Mg3BN3 [P4/mmm, tetragonal], initially P4/mmm by PET-OMat-S (machine-learned potential) (remark: without LO-TO splitting) -> highest phonon wavenumber at q = 0 (without LO–TO splitting) 1721 cm^-1
Ag2SnSTe2 [P3m1, trigonal] by GGA-PBEsol -> elastic constant C33 87.99 GPa, elastic constant C44 29.78 GPa, ν (Hill average) 0.369, longitudinal sound speed in the polycrystalline material 3.631 km s⁻¹, polycrystalline shear wave velocity 1.652 km s⁻¹, Debye temperature derived from elastic moduli 194.2 K
Heusler MnCo2Ti, constrained to the MnCo2Sn lattice by revTPSS (remark: doubtful) -> N(E) within ~0.2 eV of EF 0.470 states/eV per atom, mean Fermi velocity ⟨vF⟩ 3.362 10⁵ m/s, spin polarisation near the Fermi level 70.15 %, highest spin magnetic moment among all atomic sites 3.234 Bohr magnetons
Ga6AlP3Sb4 [R3m, rhombohedral], constrained to the Ga6AlP3As4 lattice by DFT-LDA -> N(E) within ~0.4 eV of EF 0.067 states/eV per atom